First-principles data

Task: estimate the r2SCAN+rVV10 result for HCl adsorbed on bare Si(111), with adatoms and rest atoms (2×2) (coverage 0.65 per nm², intact) (remark: at best metastable, as a reacted form is lower in r2SCAN+rVV10).
Answer: net Bader charge on the adsorbate -0.20 e and vacuum level shift on adsorption 0.35 eV

Q: What does transition-state theory on r2SCAN+rVV10 give for the reaction Si-Si + NH3 → Si-NH2 + H-Si of one molecule with one Si-Si bond in amorphous SiOₓ with x = 1.5 (modelled as Si44O66) (at one 2.42 Å bond picked for a low transition state, with the attacked Si bonded to 2 O and 2 Si, and the leaving Si to 2 O and 2 Si at angles of 102°, 111° and 117° to the bond) (remark: not checked against measurements; the glass is a bond-switching model; no tunnelling or back reaction)?
A: The log10 of the prefactor in s⁻¹ (including the zero-point term, 25 °C) is 14.8, the log10 of the rate constant in s⁻¹ (once the molecule is beside the bond, 400 °C) is 4.7, the log10 of the rate per bond in s⁻¹ (in equilibrium with the gas at 1 bar, 400 °C) is -2.2, the log10 of the prefactor in s⁻¹ (including the zero-point term, 400 °C) is 13.6, the log10 of the rate constant in s⁻¹ (once the molecule is beside the bond, 900 °C) is 8.1 and the log10 of the rate per bond in s⁻¹ (in equilibrium with the gas at 1 bar, 900 °C) is 0.9.